* LiCd$_{2}$CrF$_{8}$ [Cmmm, No. 65]: r2SCAN+U V/N 13 Å^3/atom